InGeAsO6 (space group P42nm, #102) | r2SCAN+rVV10 | shear modulus 99 GPa | Young's modulus 259 GPa
Mn2FeGaAl2 (space group Amm2) | DFT-r2SCAN | shear modulus 74 GPa | Young's modulus 182 GPa
Ir3AuSn4 (space group Pmn21, #31) | DFT-r2SCAN | shear modulus 51 GPa | Young's modulus 137 GPa
Ag3Cl2F2 (space group P-1, #2) | DFT-r2SCAN | shear modulus 7 GPa | Young's modulus 19 GPa
In7Te10 (space group R32, #155) | r2SCAN+rVV10 | shear modulus 12 GPa | Young's modulus 30 GPa
Mg2ZrTe4 (space group Cmmm) | r2SCAN+rVV10 | shear modulus 24 GPa | Young's modulus 60 GPa
KHgAs (space group P63/mmc, #194) | r2SCAN+rVV10 | shear modulus 20 GPa | Young's modulus 49 GPa
Ce3BiGe4O16 (space group C2) | DFT-r2SCAN | shear modulus 61 GPa | Young's modulus 164 GPa
RbKY2Ti2Sn2O12 (space group P21, #4) | r2SCAN+rVV10 | shear modulus 52 GPa | Young's modulus 135 GPa
ZrNTe (space group P4/nmm, #129) | DFT-r2SCAN | shear modulus 16 GPa | Young's modulus 42 GPa
Ta5S (space group P4/nmm) | r2SCAN+rVV10 | shear modulus 70 GPa | Young's modulus 177 GPa
ScCo7Ga16 (space group C2/m, #12) | DFT-r2SCAN | shear modulus 54 GPa | Young's modulus 139 GPa
Sc3AlO6 (space group R-3, #148) | DFT-r2SCAN | shear modulus 95 GPa | Young's modulus 246 GPa
trigonal Y2O2S | r2SCAN+rVV10 | shear modulus 72 GPa | Young's modulus 183 GPa
LuMg2Ni (space group Cmcm) | DFT-r2SCAN | shear modulus 29 GPa | Young's modulus 75 GPa
WNiBe (space group Ama2) | DFT-r2SCAN | shear modulus 146 GPa | Young's modulus 370 GPa